DFT results

Within r²SCAN, boron monoarsenide (F4̄3m, #216) ((100) equi-biaxial tensile straining with free Poisson relaxation perpendicular to the plane) is found to have a ΔV/V0 at 0.8% biaxial strain of 1.2 %, a ΔV/V0 at 2% biaxial strain of 3.1 %, a ΔV/V0 at 4% biaxial strain of 6.2 %, a ΔV/V0 at 6% biaxial strain of 9.2 %, a ΔV/V0 at 8% biaxial strain of 12.3 % and a ΔV/V0 at 10% biaxial strain of 15.2 %.

Within r²SCAN, zirconium disilicide (Cmcm, #63) (C49 phase (c < a < b setting), uniaxial tension along [100], lateral stresses relaxed) (remark: past the first instability in r2SCAN) is found to have a volumetric strain at a tensile strain of 10% of 4.8 %, a volumetric strain at a tensile strain of 12.5% of 5.9 %, a volumetric strain at a tensile strain of 15% of 7.0 %, a volumetric strain at a tensile strain of 17.5% of 7.9 %, a volumetric strain at a tensile strain of 20% of 8.7 % and a volumetric strain at a tensile strain of 22.5% of 9.3 %.

An ordered alloy with Si substituting for 1 of 16 Ge atoms in germanium (Fd3̄m, #227) (neutral Ge₁₅Si supercell, space group F4̄3m, (111)[112̄] shear, all other stress components relaxed) was studied in r²SCAN, where its relative volume change at 21% shear strain equals -0.8 %, its relative volume change at 24.5% shear strain equals -1.2 %, its relative volume change at 28% shear strain equals -1.7 %, its relative volume change at 31.5% shear strain equals -2.3 % and its relative volume change at 35% shear strain equals -2.9 %.

cadmium(II) telluride (F4̄3m, #216) (tensile loading in the [211] direction, uniaxial stress state) was studied in r²SCAN, where its volumetric strain at a tensile strain of 1% equals 0.3 %, its volumetric strain at a tensile strain of 2.5% equals 0.8 %, its volumetric strain at a tensile strain of 5% equals 1.6 %, its volumetric strain at a tensile strain of 7.5% equals 2.4 %, its volumetric strain at a tensile strain of 10% equals 3.1 % and its volumetric strain at a tensile strain of 12.5% equals 4.0 %.

cobalt monoaluminide (Pm3̄m, #221) (tensile loading in the [110] direction, uniaxial stress state) was studied in r²SCAN (remark: run without spin, though a magnetic state lies lower at the highest stress; past the first instability in r2SCAN), where its volumetric strain at a tensile strain of 27.5% equals 20.7 % and its volumetric strain at a tensile strain of 30% equals 22.7 %.

Within r²SCAN, an ordered alloy with Ca substituting for 1 of 16 Cu atoms in copper (Fm3̄m, #225) (charge-neutral Cu₁₅Ca supercell (Im-3m) under uniaxial tensile stress along [110]) is found to have a volumetric strain at a tensile strain of 7.5% of 1.2 % and a volumetric strain at a tensile strain of 10% of 1.2 %.

molybdenum monophosphide (P6̄m2, #187) (WC prototype, [0001] tensile loading, all other stresses zero) was studied in r²SCAN, where its volumetric strain at a tensile strain of 1% equals 0.4 %, its volumetric strain at a tensile strain of 2.5% equals 1.0 %, its volumetric strain at a tensile strain of 5% equals 2.1 %, its volumetric strain at a tensile strain of 7.5% equals 3.0 %, its volumetric strain at a tensile strain of 10% equals 3.6 % and its volumetric strain at a tensile strain of 12.5% equals 3.7 %.

CaO (Fm-3m) (in tension along [100], other stresses relaxed) was studied in r²SCAN (remark: past the first instability in r2SCAN), where its volumetric strain at a tensile strain of 10% equals 6.4 %, its volumetric strain at a tensile strain of 12.5% equals 8.1 %, its volumetric strain at a tensile strain of 15% equals 9.9 %, its volumetric strain at a tensile strain of 17.5% equals 11.8 %, its volumetric strain at a tensile strain of 20% equals 13.6 % and its volumetric strain at a tensile strain of 22.5% equals 15.5 %.

RuSi (Pm-3m) (in tension along [211], other stresses relaxed) was studied in r²SCAN (remark: past the first instability in r2SCAN), where its volumetric strain at a tensile strain of 22.5% equals 9.8 %, its volumetric strain at a tensile strain of 25% equals 10.9 % and its volumetric strain at a tensile strain of 27.5% equals 11.9 %.

Within r²SCAN, wolfram (Pm3̄n, #223) (A15-type structure, fully relaxed shear deformation in the (011)[100] system) is found to have a relative volume change at 21% shear strain of 1.1 %, a relative volume change at 24.5% shear strain of 1.5 %, a relative volume change at 25.8% shear strain of 1.6 %, a relative volume change at 28% shear strain of 1.8 % and a relative volume change at 31.5% shear strain of 2.3 %.

beryllium selenide (F4̄3m, #216) (tensile loading in the [100] direction, uniaxial stress state) was studied in r²SCAN, where its volumetric strain at a tensile strain of 15% equals 8.4 %, its volumetric strain at a tensile strain of 17.5% equals 10.1 %, its volumetric strain at a tensile strain of 20% equals 12.0 %, its volumetric strain at a tensile strain of 22.5% equals 13.9 %, its volumetric strain at a tensile strain of 25% equals 16.0 % and its volumetric strain at a tensile strain of 27.5% equals 18.1 %.

Within PBEsol, cobalt metal (P6₃/mmc, #194) (uniaxial tension along [0001] superimposed on a constant hydrostatic pressure of 4 GPa, other stress components relaxed, stress and strain relative to the hydrostatic state) (remark: past the first instability in PBEsol) is found to have a volumetric strain at a tensile strain of 12.5% of 8.0 %, a volumetric strain at a tensile strain of 15% of 9.9 %, a volumetric strain at a tensile strain of 17.5% of 11.6 %, a volumetric strain at a tensile strain of 20% of 13.4 %, a volumetric strain at a tensile strain of 22.5% of 15.1 % and a volumetric strain at a tensile strain of 25% of 17.1 %.